First-principles data

Cu2MgS2 [Ibam] by HSEsol => volume 17.7 Å³/atom
V3CoO6 [R3] by r2SCAN+rVV10 => volume 9.7 Å³/atom
Li2RuF6 [P42/mnm] by r2SCAN+rVV10 => volume 10.5 Å³/atom
WRuKO6 [F-43m] by r²SCAN => volume 12.5 Å³/atom